{"formula": "HF + O=C(O)C(F)Cl (170 °C, 5000 Pa)", "xc": "PySCF (B3LYP, small basis)", "remark": "the pressure is the additive's, beside 1,000 Pa of HF", "transition-state energy with the helper on nitride [eV]": -0.38, "additive's share of the nitride etching rate": 0.94, "transition-state energy E_TS for the additive-assisted reaction on oxide [eV]": 0.04, "log10 of the nitride selectivity": 3.95}
{"formula": "HF with TFA additive at 270 °C, 3000 Pa", "xc": "B3LYP-D3(BJ)", "remark": "the pressure is the additive's, beside 1,000 Pa of HF", "transition-state energy with the helper on nitride [eV]": -0.46, "transition-state energy E_TS for the additive-assisted reaction on oxide [eV]": 0.26}